- (112) ErNaF4 surface [No. 141]: r2SCAN (remark: 4f levels left out) ionization potential 9.02 eV
- CsYTe4 [P4/nbm], (001) surface: r2SCAN+rVV10 ionization potential 1.14 eV
- (100) CdHg2Te2S surface [No. 36]: r2SCAN+rVV10 ionization potential 5.54 eV
- (100) SiO2 surface [No. 122]: r2SCAN ionization potential 8.66 eV [experiment: SiO2 (amorphous): ionisation energy 9.4 eV]
- AlPO4 [I-4], (100) surface: r2SCAN ionization potential 8.75 eV
- (10-10) langasite-type NbAl3Sr3Si2O14 surface: r2SCAN ionization potential 6.09 eV
- (01-1) Au2PbF8 surface [No. 2]: r2SCAN+rVV10 ionization potential 9.16 eV
- (112) GaCuTe2 surface [No. 115]: r2SCAN ionization potential 4.78 eV